With r²SCAN ΔSCF on r²SCAN+rVV10 geometries, we obtain for an O atom (in Cl3GeH2HfO3; bonded to H and Ge; accepting an H bond from O, donating an H bond to O; one of 2 alike) of the adsorbed product of the step Ge-O-H* + HfCl4 → Ge-O-HfCl3* + HCl (earlier: GeCl4 binds at O-H and loses Cl as HCl, then H2O replaces the grafted group's Cl with OH, releasing HCl (three times)) on (101) surface of α-cristobalite SiO₂ with a single-silanol density of 4.9 nm⁻² (coverage 0.61 per nm²) (remark: its lab check passed, but had no case like this; the product may have lower forms) a BE(O 1s) relative to E_vac of the surface prior to adsorption (single-line experimental calibration) of 537.86 eV, an O 1s core-level shift with respect to the substrate line of -0.11 eV, an initial-state contribution to the O 1s core-level shift relative to the substrate peak of 0.04 eV and an O 1s core-level shift from the substrate line (final-state part only) of -0.15 eV.

With PBEsol ΔSCF on r²SCAN+rVV10 geometries, we obtain for an O atom (in CH3O; bonded to C, and to Hf of the surface; accepting an H bond from O) of reacted MeOH (split into CH3O (on Hf) and H (on O)) on bare monoclinic HfO2(001) (coverage 0.95 per nm²) (remark: its lab check passed, but had no case like this; the surface is metastable, as it has a lower form; other products may be lower) a BE(O 1s) relative to E_vac of the surface prior to adsorption (single-line experimental calibration) of 537.11 eV and an O 1s core-level shift with respect to the substrate line of 0.92 eV.